First-principles data

a substrate-free HfO2 film with a thickness of 6 cation layers, cut parallel to the (100) plane of the polar Pca21 crystal (polar axis: c, adsorbed NH3: 1 per face, cell area: 25 Å²) was studied in r2SCAN+rVV10 (remark: not checked against measurements; sensitive to the arrangement of H), where its cation layer 1–2 spacing change vs. bulk (layer 1 on the higher-E_vac side) equals 0.1 %, its cation layer 2–3 spacing change vs. bulk (layer 1 on the higher-E_vac side) equals 0.5 %, its cation layer 3–4 spacing change vs. bulk (layer 1 on the higher-E_vac side) equals 0.4 %, its cation layer 4–5 spacing change vs. bulk (layer 1 on the higher-E_vac side) equals 0.7 % and its cation layer 5–6 spacing change vs. bulk (layer 1 on the higher-E_vac side) equals 1.3 %.